Calculated properties

| crystal | symmetry | case | theory | calculated bandgap energy [eV] |
|---|---|---|---|---|
| monoclinic BaTa2Sb2O11 | Cm, no. 8 | - | r2SCAN+rVV10 | 3.06 |
| orthorhombic Ba2CdP2 | Cmc2_1, no. 36 | at the lattice parameters of Ba2MgP2 | HSE06 | 1.40 |